Computed values

trigonal Rb₃SbS₂F₄ in P3m1, #156, start: HSE06 by derived from G0W0@HSE06 → Eg(G0W0) − Eg(HSE06) 1.97 eV
MgSe in P4332 by derived from G0W0@HSE06 → Eg(G0W0) − Eg(HSE06) 1.55 eV
orthorhombic CsAuSe in Cmcm, #63 by derived from G0W0@HSE06 → Eg(G0W0) − Eg(HSE06) 0.94 eV
orthorhombic Rb₂AgVS₄ in Fddd, #70, start: HSE06 by derived from G0W0@HSE06 → Eg(G0W0) − Eg(HSE06) 0.57 eV